Formula	Symmetry	System	Functional	Remark	Result
potassium lithium bismuth oxide KLi6BiO6	R-3m, rhombohedral	+1.5% uniaxial strain parallel to [1-100]	PBE	-	strain-induced change in total energy 0.667 meV atom⁻¹; uniaxial stress σ (positive in tension) 1.513 GPa
ordered Si0.5Ge0.5	Ama2, orthorhombic	[100] axis strained by +1.6%, remaining dimensions unchanged	r2SCAN	-	strain-induced change in total energy 2.796 meV atom⁻¹; uniaxial stress σ (positive in tension) 2.726 GPa
niobium tungsten molybdenum selenide NbWMo2Se8	Imm2, orthorhombic	(010) plane strained biaxially by -1.5%	PBE+D3(BJ)	-	strain-induced change in total energy 6.623 meV atom⁻¹; half-trace of the in-plane stress tensor (compression negative) -3.482 GPa
cadmium mercury zinc oxide CdHg2Zn3O6	Cm, monoclinic	(100) plane strained biaxially by +3%	LDA	-	strain-induced change in total energy 8.313 meV atom⁻¹; half-trace of the in-plane stress tensor (compression negative) 3.241 GPa
orthorhombic tridymite (SiO2)	C2221	-2.4% biaxial strain in the (100) plane	non-SCC DFTB (tight binding)	-	strain-induced change in total energy 4.846 meV atom⁻¹; half-trace of the in-plane stress tensor (compression negative) -2.416 GPa
Ga4PAs2Sb	Pm, monoclinic	(001) plane strained biaxially by -2.4%	GFN1-xTB (tight binding)	-	strain-induced change in total energy 10.49 meV atom⁻¹; half-trace of the in-plane stress tensor (compression negative) -2.866 GPa
SiC3	P-4m2	+3% biaxial strain in the (001) plane	GFN1-xTB (tight binding)	-	strain-induced change in total energy 23.27 meV atom⁻¹; half-trace of the in-plane stress tensor (compression negative) 14.49 GPa
intermetallic TaWMo	Fmm2, orthorhombic	+1.5% uniaxial strain parallel to [100]	PET-OMat-S (machine-learned potential)	-	strain-induced change in total energy 3.251 meV atom⁻¹; uniaxial stress σ (positive in tension) 4.166 GPa
BaSrZrSnO6	F-43m, cubic	(001) plane strained biaxially by -1.2%	rigid-ion Morse (force field)	-	strain-induced change in total energy 4.769 meV atom⁻¹; half-trace of the in-plane stress tensor (compression negative) -4.619 GPa
ordered Cd0.6Hg0.4Se	I-4m2, tetragonal	(110) plane strained biaxially by -3.6%	PET-OMat-S (machine-learned potential)	-	strain-induced change in total energy 10.56 meV atom⁻¹; half-trace of the in-plane stress tensor (compression negative) -1.571 GPa
intermetallic W2Al	P4_2/mnm, tetragonal	(110) plane strained biaxially by +0.5%	EAM (force field)	-	strain-induced change in total energy 1.083 meV atom⁻¹; half-trace of the in-plane stress tensor (compression negative) 2.102 GPa
GeBiSbSe4	R3m, rhombohedral	+1.5% equibiaxial strain in (0001), other strain components zero	PET-OMat-S (machine-learned potential)	doubtful: it relaxed to a cell whose proportions differ from the given one's by over 8%	strain-induced change in total energy 3.110 meV atom⁻¹; half-trace of the in-plane stress tensor (compression negative) 1.230 GPa
GeSiN2O	Cm	-1% biaxial strain in the (001) plane	CHGNet 0.3.0+D3(BJ) (machine-learned potential)	-	strain-induced change in total energy 1.120 meV atom⁻¹; half-trace of the in-plane stress tensor (compression negative) -1.476 GPa
ordered Hf0.5Zr0.5S2	-	freestanding sheet, both in-plane lattice constants changed by -3%	PBE	-	strain-induced change in total energy 22.51 meV atom⁻¹; mean in-plane 2D stress (positive = tensile) -3.159 N/m
Ni3Hg2Ga	P4/mmm	+1.5% uniaxial strain along [110], other dimensions held	PET-OMat-S (machine-learned potential)	-	strain-induced change in total energy 1.790 meV atom⁻¹; uniaxial stress σ (positive in tension) 2.580 GPa
Cd2As3I	C2/c	+4.5% biaxial strain in the (001) plane	PET-OMat-S (machine-learned potential)	-	strain-induced change in total energy 22.52 meV atom⁻¹; half-trace of the in-plane stress tensor (compression negative) 2.571 GPa
AlBN2	P-4m2, tetragonal	applied [100]–[001] shear of +2.4%	r2SCAN	-	strain-induced change in total energy 3.288 meV atom⁻¹; shearing stress 5.435 GPa
HfZrN2	P-6m2	+1% uniaxial strain along [1-100], other dimensions held	PET-OMAD-S (machine-learned potential)	-	strain-induced change in total energy 1.567 meV atom⁻¹; uniaxial stress σ (positive in tension) 4.263 GPa
ordered Sn0.25Ge0.75O2	Cmmm, orthorhombic	-3% uniaxial strain parallel to [001]	rigid-ion Morse (force field)	-	strain-induced change in total energy 13.19 meV atom⁻¹; uniaxial stress σ (positive in tension) -14.38 GPa
ordered Ge0.3Si0.7	Cm, monoclinic	[010] axis strained by -2.4%, remaining dimensions unchanged	GFN1-xTB (tight binding)	-	strain-induced change in total energy 6.289 meV atom⁻¹; uniaxial stress σ (positive in tension) -3.786 GPa
Ge3Si2	R3m	-1.5% biaxial strain in the (100) plane	GFN1-xTB (tight binding)	-	strain-induced change in total energy 5.045 meV atom⁻¹; half-trace of the in-plane stress tensor (compression negative) -2.350 GPa
MgPb2Se2Te	Imm2, orthorhombic	(010) plane strained biaxially by +0.75%	PBEsol	-	strain-induced change in total energy 1.319 meV atom⁻¹; half-trace of the in-plane stress tensor (compression negative) 1.026 GPa
GeSi3O8	C2/m	-1% biaxial strain in the (100) plane	rigid-ion Morse (force field)	-	strain-induced change in total energy 3.283 meV atom⁻¹; half-trace of the in-plane stress tensor (compression negative) -6.166 GPa
ordered Ge0.75Si0.25	C2/m, monoclinic	+3% uniaxial strain parallel to [001]	LDA	-	strain-induced change in total energy 8.158 meV atom⁻¹; uniaxial stress σ (positive in tension) 3.954 GPa